DFT results

According to SevenNet-l3i5 (machine-learned potential), CdZn5OTe5 [P3m1] (remark: without LO-TO splitting) has a top optical phonon of 502 cm-1.
According to Tersoff (force field), Ge7Si [Pmm2] (remark: without LO-TO splitting) has a top optical phonon of 424 cm-1.